DFT results

Compound; Symmetry; Functional; Result
AgCrTiS4; P21/m, monoclinic; r2SCAN; formation energy -1.02 eV/atom
Ni8Pt2Zn; C2/m; r2SCAN; "electrons per atom (filled shells, Ni 3d) 8.8; band centre from the Fermi level (filled shells, Ni 3d) -2.08 eV; electrons per atom (filled shells, Pt 5d) 9.0; band centre from the Fermi level (filled shells, Pt 5d) -3.99 eV; electrons per atom (filled shells, Zn 3d) 10; band centre from the Fermi level (filled shells, Zn 3d) -7.34 eV"
Gd3Ag2Al7; R-3m; r2SCAN; "states at the Fermi level per eV per atom of its element (Gd 5d) 0.62; states at the Fermi level per eV per atom of its element (Gd 4f) 0.040; states at the Fermi level per eV per atom of its element (Ag 4d) 0.042; states at the Fermi level per eV per atom of its element (Al 3p) 0.21"
Tl3Bi2ScTe6; C2/m, monoclinic; r²SCAN+rVV10; "electron density of states mass 1.0 m_e; effective density of conduction states at 300 K 2.7e+19 per cm³; distance to the next conduction band 0.07 eV; hole mass 0.56 m_e; hole density of states mass 0.91 m_e; effective density of valence states at 300 K 2.2e+19 per cm³"